Simulation summary

Na₂C₂O₄ (P-1, No. 2); HSE06; electronic part of the relative permittivity (εel) 2.17; lowest Γ-point optical vibrational wavenumber 116 cm-1; frequency of the highest optical mode at the Γ point (LO–TO splitting included) 1807 cm-1
Lu₂Zr₃O₉ (P1, No. 1); r2SCAN; electronic part of the relative permittivity (εel) 4.54; lowest Γ-point optical vibrational wavenumber 75 cm-1; frequency of the highest optical mode at the Γ point (LO–TO splitting included) 713 cm-1
Cs₃(OH)₃·2H₂O (Amm2, No. 38); r2SCAN; electronic part of the relative permittivity (εel) 2.59
BaCu2Se2 (Pnma); r2SCAN; electronic part of the relative permittivity (εel) 9.00; lowest Γ-point optical vibrational wavenumber 47 cm-1; frequency of the highest optical mode at the Γ point (LO–TO splitting included) 196 cm-1